According to PBE, the Bi(Ge) defect in tetragonal Ca4SiGe [P4/mmm] (substituted fraction x = 1/4) (remark: doubtful: it includes the strain energy of another functional's geometry) has a ΔE_sub of -0.2 eV.

According to PBE, the neutral V(N) defect (site 1 of 5) in rhombohedral Ga3In2N5 [R3m] (30-atom supercell, referenced to the pure elements) (remark: doubtful: it includes the strain energy of another functional's geometry) has a defect formation enthalpy ΔHf of 0.6 eV.